When a hydroxyl's H at interstitial H (charge +1) in InGaZnO4 in a low-density amorphous state at 4.75 g/cm³ is calculated with LAK on r2SCAN geometries (remark: such values missed their lab check, which had only other elements; a learned potential made the glass; some sites aren't minima in HSE06; some sites include a lasting rearrangement of the glass), the size of the quadrupole coupling C_Q of ²H (mean over 32 sites) is 0.253 MHz, the size of the quadrupole coupling C_Q of ²H (lowest of 32 sites) is 0.111 MHz, the size of the quadrupole coupling C_Q of ²H (highest of 32 sites) is 0.313 MHz, the scatter (1σ) of the size of the quadrupole coupling C_Q of ²H (over 32 sites) is 0.050 MHz, the size of the quadrupole coupling C_Q of ²H (mean over the 4 sites where its O is bonded to 1 Ga and 1 Zn) is 0.242 MHz and the size of the quadrupole coupling C_Q of ²H (mean over the 4 sites where its O is bonded to 2 In) is 0.289 MHz.

When a hydroxyl's H at interstitial H (charge -1; with two electrons trapped on metals) in non-crystalline In–Ga–Zn oxide with [In]:[Ga]:[Zn] = 2:2:1 is calculated with HSE06 on r2SCAN geometries (remark: such values missed their lab check, which had only other elements; a learned potential made the glass; some sites may ionize in a larger cell; some sites aren't minima in HSE06; some sites include a lasting rearrangement of the glass; most sites are probably less stable than at charge +1), the size of the quadrupole coupling C_Q of ²H (mean over the 5 sites where its O is bonded to 2 In and 1 Zn) is 0.235 MHz, the size of the quadrupole coupling C_Q of ²H (mean over the 6 sites where its O is bonded to 3 In) is 0.219 MHz, the size of the quadrupole coupling C_Q of ²H (mean over the 4 sites where its O is bonded to 1 In and 1 Ga) is 0.250 MHz and the size of the quadrupole coupling C_Q of ²H (mean over the 4 sites where its O is bonded to 1 In, 1 Ga and 1 Zn) is 0.256 MHz.